Computed values

O_i point defect near the interface of a-Al$_2$O$_3$ on a-InGaZn$_4$O$_7$, 0.3 Å from interface 2 in a-Al$_2$O$_3$, bonded to 3 Al for q = 0 and to 3 Al for q = -2 | r2SCAN (remark: one site in one model; shallow levels aren't counted; the defect moves or rebonds away from this site) | equilibrium charge state for E$_F$ = E$_{VBM}$ of a-InGaZn$_4$O$_7$: 0.00 e | stable charge state at the CBM of amorphous InGaZn$_4$O$_7$: -2 e
(2×1)-reconstructed Si(100) surface with one Si–OH and one Si–H per dimer, all Si–OH on the same side of the row, Hf atom (in a molecule with no bond to the surface; bonded to 3 N and 5 C) of intact adsorbed HfCp(NMe2)3, 0.85 nm⁻² coverage | HSE06 ΔSCF on r2SCAN+rVV10 geometries (remark: its lab check passed, but had no case like this; the surface is metastable, as it has a lower form; its calibration, in a metal, may not carry over; less sure for a transition metal in a compound) | Hf 4f7/2 binding energy (referenced to the vacuum level of the adsorbate-free surface, calibrated to one measured line): 20.45 eV
gaseous Hf(NEtMe)2, name: bis(ethylmethylamido)hafnium | binary-encounter-Bethe (BEB) theory on G0W0 levels//ωB97X-D3(BJ) (remark: not checked against measurements) | maximum total electron-impact ionization cross section: 29.8 Å² | peak position of the electron-impact ionization cross section: 68 eV
reactant-complex minimum on the gas-phase potential energy surface for the addition WOCl$_4$ + HCOOH → W(HCOO)(OH)Cl$_4$, spin-zero state | PW6B95-D3(BJ)//ωB97X-D3(BJ) (remark: not checked against measurements) | ΔH_298 with respect to the isolated reactants: -64.9 kJ/mol
8-formula-unit BaTiO$_3$ perovskite supercell with 1 Nd substituted for Ba and 1 Al for Ti, stress-free crystal modeled by one SQS with R3m symmetry, pseudocubic lattice constants a ≤ b ≤ c | r2SCAN+rVV10 (remark: this method missed its lab check; the cell is polar, so this may be a frozen ferroelectric's response) | a-axis soft-mode frequency: 72 cm-1 | soft phonon frequency for polarization along b: 72 cm-1 | soft-mode wavenumber along c: 72 cm-1 | relative weight of the soft mode in the phonon part of the permittivity (E ∥ a): 0.22 | soft-mode fraction of the ionic dielectric tensor component ε$_{ion}$,bb: 0.22 | fractional soft-mode contribution to ε$_{ion}$ along c: 0.22
the reaction Mo(C6H6)2(g) + 2 SiH2I2(g) → MoSi2(s) + C6H6(g) + 3 C2H2(g) + 4 HI(g) | RPBE//rev-vdW-DF2 (remark: this method missed its lab check, putting depositions too far uphill) | reaction energy (electronic): 5.83 eV | reaction Gibbs energy at 200 °C with all gaseous species at partial pressures of 1 bar: 1.86 eV | reaction Gibbs energy at 300 °C with all gaseous species at partial pressures of 1 bar: 1.12 eV | reaction Gibbs energy at 400 °C with all gaseous species at partial pressures of 1 bar: 0.38 eV
reaction Ni(tmeda)Cl2* → Ni(tmeda)Cl* + Cl* on Ni/Si-terminated NiSi(111) precovered with 2.6 N(CH3)2 per nm², 1.54 nm² cell, tmeda: tetramethylethylenediamine | harmonic transition-state theory on r2SCAN+rVV10//rev-vdW-DF2 (remark: the same calculation in rev-vdW-DF2 missed its lab check on clean surfaces' barriers; an adsorbed state may be short-lived; the barrier may be too high, as the path starts above the reactants' lowest state; may be too fast, as any rise to the separated fragments isn't counted; may be bound too weakly, as this method favours another spin) | decadic logarithm of the forward rate coefficient in s⁻¹ at 200 °C: 10.0 | decadic logarithm of the forward rate coefficient in s⁻¹ at 300 °C: 10.5 | decadic logarithm of the forward rate coefficient in s⁻¹ at 400 °C: 10.8
cubic SrTiO3 (Pm-3m) with Zr on 3.7% of the Ti sites (6.2×10²⁰ cm⁻³), periodic array of neutral dopants, at the undoped r2SCAN lattice, no spin-orbit coupling | TASK on r2SCAN geometries (remark: not checked against measurements; forms that distort the whole host were lower) | shift of the lowest split CBM level upon doping: 0.022 eV | CB-edge spectral weight in the lowest split level: 88 % | doping-induced shift of the second-lowest level of the split conduction band edge: 0.221 eV | spectral weight carried by the second-lowest level arising from the conduction-band-edge splitting: 11 %